Computed values

* CaSnRuO6 (P-31c): HSE06 calculated energy gap 0.00 eV
* AgBr4KLi2 (I-42m, no. 121): r2SCAN+rVV10 calculated energy gap 3.56 eV